Computed values

Calculations on electron-impact dissociative attachment of VOF2 gas forming VF2 and O⁻ with r2SCAN-D4//ωB97X-D3(BJ) (remark: not checked against measurements) yield a thermodynamic energy threshold E_thr at 0 K of 4.81 eV.